Simulation summary

(100)-oriented Sc$_3$Zr$_2$Co$_2$ surface (C2/m), a half-occupied layer of Sc termination above Sc and Zr by r2SCAN meta-GGA -> average surface stress (f$_{xx}$ + f$_{yy}$)/2 (positive in tension) 1.1 N/m
(001)-oriented NbSi surface (Cmcm), NbSi termination above NbSi by r2SCAN meta-GGA -> average surface stress (f$_{xx}$ + f$_{yy}$)/2 (positive in tension) 1.9 N/m
rock-salt MnN (Fm-3m), (100) surface, ending in MnN over MnN by r2SCAN meta-GGA -> average surface stress (f$_{xx}$ + f$_{yy}$)/2 (positive in tension) 4.2 N/m
CuAu3 (Pm-3m), (110) surface, ending in half a plane of CuAu over 2 Au by r2SCAN meta-GGA -> average surface stress (f$_{xx}$ + f$_{yy}$)/2 (positive in tension) 1.9 N/m
Ba4InP4 (P42/nmc), (100) surface, ending in Ba (out of BaP) over P (out of BaP) and Ba2InP2 by r2SCAN+rVV10 -> average surface stress (f$_{xx}$ + f$_{yy}$)/2 (positive in tension) 0.3 N/m
NbRhGe (Pnma), (210) surface, ending in Ge over Nb by r2SCAN meta-GGA -> average surface stress (f$_{xx}$ + f$_{yy}$)/2 (positive in tension) 2.5 N/m
Cu3AsSe4 (I-42m), (102) surface, ending in Cu3AsSe4 over Cu3AsSe4 by r2SCAN meta-GGA -> average surface stress (f$_{xx}$ + f$_{yy}$)/2 (positive in tension) 0.5 N/m
AgCd2InS4 (I-42m), (001) surface, ending in half a plane of Cd over 2 S by r2SCAN+rVV10 -> average surface stress (f$_{xx}$ + f$_{yy}$)/2 (positive in tension) 0.1 N/m
(10$\bar{1}$0)-oriented Sc$_2$In surface (P6$_3$/mmc), ScIn termination above 2 Sc by r2SCAN meta-GGA -> average surface stress (f$_{xx}$ + f$_{yy}$)/2 (positive in tension) 1.8 N/m
α-Ta5Si3 (I4/mcm), (101) surface, ending in Ta over Si by r2SCAN meta-GGA -> average surface stress (f$_{xx}$ + f$_{yy}$)/2 (positive in tension) 1.1 N/m
(111)-oriented AuCu3-type YIn$_3$ surface, YIn$_3$ termination above YIn$_3$ by r2SCAN meta-GGA -> average surface stress (f$_{xx}$ + f$_{yy}$)/2 (positive in tension) 2.0 N/m
ScGa (Cmcm), (001) surface, ending in ScGa over ScGa by r2SCAN meta-GGA -> average surface stress (f$_{xx}$ + f$_{yy}$)/2 (positive in tension) 1.0 N/m
SnNb2O6 (C2/c), (001) surface, ending in O over O and O by r2SCAN meta-GGA -> average surface stress (f$_{xx}$ + f$_{yy}$)/2 (positive in tension) 0.0 N/m
orthorhombic Cu2GeSe3 (Imm2), (010) surface, ending in CuSe over GeSe by r2SCAN meta-GGA -> average surface stress (f$_{xx}$ + f$_{yy}$)/2 (positive in tension) -0.2 N/m
IrSn4 (Ccce), (010) surface, ending in 2 Sn over Ir by r2SCAN meta-GGA -> average surface stress (f$_{xx}$ + f$_{yy}$)/2 (positive in tension) -0.8 N/m
(100)-oriented B1 LaS surface, LaS termination above LaS by r2SCAN+rVV10 -> average surface stress (f$_{xx}$ + f$_{yy}$)/2 (positive in tension) 1.4 N/m